HfO2 (Pca21), N on O's site next to Zr on Hf's site, charge 0, spin 1/2, on the O site with 3 Hf at a mean 2.10 Å, about C1 symmetry, nucleus: Hf with 6 O at 2.04 to 2.26 Å and 1 N at 2.18 Å, 2.18 Å from the atom with the most spin by DD-PBE0 on HSE06 geometries (remark: the electron may be partly the host's own; the isotropic part lacks core polarization) => ¹⁷⁷Hf isotropic hyperfine parameter a_iso -20.3 MHz, axial part (A∥ − A_iso)/2 of the ¹⁷⁷Hf hyperfine tensor -0.44 MHz